{"compound": "Na3Se4", "space_group": "C2, no. 5", "method": "r2SCAN+rVV10", "bulk modulus [GPa]": 26}
{"compound": "CuTiO3", "space_group": "P-1, no. 2", "method": "HSEsol", "static dielectric constant": 21}